With LAK on r²SCAN geometries, we obtain for an O atom (bonded to 2 In and 1 Ga; 3.61 Å from the defect) at interstitial H (charge +1; as a hydroxyl; nearest metals In at 2.6 Å, In at 2.8 Å, Ga at 2.8 Å, In at 2.9 Å and Ga at 3.1 Å) in amorphous In-Ga-Zn-O (In:Ga:Zn = 2:1:1) (remark: such values missed their lab check; a learned potential made the glass) a ¹⁷O QCC (C_Q) of 4.14 MHz.

Calculations on an O atom (bonded to 2 Ga and 1 Zn at 1.85 to 1.93 Å) in amorphous InGaZnO4 of low density (5.53 g/cm³) (defect-free, quenched sample 2) with HSE06 on r²SCAN geometries (remark: such values missed their lab check; a learned potential made the glass) yield a ¹⁷O QCC (C_Q) of 5.21 MHz.

Calculations on an O atom (bonded to 1 Ga and 3 Zn at 1.86 to 2.17 Å) in amorphous In-Ga-Zn-O (In:Ga:Zn = 1:2:1) (undefected host, quenched structure no. 3) with HSE06 on r²SCAN geometries (remark: such values missed their lab check; a learned potential made the glass) yield a ¹⁷O QCC (C_Q) of 1.80 MHz.

Calculations on an O atom (bonded to 2 In and 2 Zn; 3.89 Å from the defect) at interstitial H (charge -1; as H on metal; nearest metals In at 2.0 Å, In at 2.0 Å, In at 2.3 Å, Zn at 3.0 Å and Zn at 3.0 Å) in amorphous In-Ga-Zn-O (In:Ga:Zn = 4:2:3) with r2SCAN (remark: such values missed their lab check; a learned potential made the glass; usually not the lowest form at this charge; includes a lasting rearrangement of the glass) yield a ¹⁷O QCC (C_Q) of -1.67 MHz and an electric field gradient asymmetry parameter of 0.80.